Computed values

r2SCAN+rVV10 predicts that Br6 Pu1 Sn1 (space group C2/m) has a conduction-band effective mass of 13.00 m_e. r2SCAN+rVV10 shifted to the HSE06 gap gives Na1 S3 Tl1 (space group Cm) a principal refractive index at 589 nm (32° from a) of 2.71, a refractive index along the b axis at 589 nm of 3.04 and a 589 nm refractive index for polarization 13° off the c-axis of 3.26. r2SCAN+U+rVV10 predicts that Na2PbVCl6 (space group R3) has a dNN(V–Cl) of 2.52 Å, a dNN(Na–Cl) of 2.69 Å and a dNN(Pb–Cl) of 2.83 Å. r²SCAN predicts that Am1 Ba2 O6 Y1 (space group Fm-3m) has a magnitude of the spin contribution to the americium magnetic moment in the presence of SOC of 3.73 Bohr magnetons. HSE06 gives CaLaCoNbO6 (space group Pc) a calculated min. direct gap of 4.00 eV. HSE06 predicts that Al1 B1 Cu2 Se4 (space group I-4) has a calculated band gap Eg of 2.6 eV. r²SCAN predicts that Fe5 Ni7 (space group C2/m) has a 3d-projected local density of states at the Fermi level per eV per iron atom of 0.47 and a 3d-projected local density of states at the Fermi level per eV per nickel atom of 0.59. r²SCAN gives In5 Mg8 Rh1 (space group I-4) a volume-normalised absorption cross-section of a small spherical particle in water over 400–700 nm of 9.0 μm²/μm³ and a volume-normalised absorption cross-section of a small spherical particle in water over 700–1350 nm of 2.0 μm²/μm³. r2SCAN+U+rVV10 predicts that Br6 Mn1 Th1 (space group P-31m) has a mean atomic volume of 34 Å³ per atom. r2SCAN+rVV10 predicts that Au2 Bi1 Ca2 (space group P4/mbm) has an avg. Bader vol. (Ca) of 13.6 Å³, an avg. Bader vol. (Au) of 29.8 Å³ and an avg. Bader vol. (Bi) of 36.0 Å³. r²SCAN gives cesium sulfamate (space group Pnma) an avg. Bader vol. (Cs) of 36.2 Å³, an avg. Bader vol. (N) of 16.6 Å³, an avg. Bader vol. (H) of 3.1 Å³, an avg. Bader vol. (S) of 4.1 Å³ and an avg. Bader vol. (O) of 18.7 Å³. r²SCAN predicts that Ge4 Ni4 Sc2 Zr1 (space group Immm) has a number of electrons in occupied 4s states per Ge atom of 1.4, an occupied Ge 4s band centre relative to EF of -9.35 eV, a number of electrons in occupied 4p states per Ge atom of 3.2 and an occupied Ge 4p band centre relative to EF of -3.43 eV. r2SCAN+rVV10 gives Ta2WTe6 (space group C2/m) an ε2^inter(0.5 eV) of 29, an ε2^inter(0.75 eV) of 19, an ε2^inter(1 eV) of 11, an ε2^inter(1.25 eV) of 7.6, an ε2^inter(1.5 eV) of 7.0 and an ε2^inter(2 eV) of 11. r²SCAN gives C1 Nb1 P1 Ti1 (space group P-3m1) an occupied P 3p band centre relative to EF of -3.82 eV. r²SCAN gives Ga1 In4 Pt1 (space group I41/amd) a bare Drude plasma energy of 6.06 eV, an energy of the lowest plasmon mode of 12.31 eV, a −Re(ε)/Im(ε) at a wavelength of 633 nm of 0.27, a fraction of incident sunlight absorbed by an opaque specimen of 28 %, a T_lum (film thickness 10 nm) of 12 % and a spectral width of the hyperbolic regime of 0.00 eV. HSE06 predicts that Bi1 Fe1 O5 Pa1 (space group C2/c) has a max abs(m) in Fe atomic spheres of 3.27 Bohr magnetons.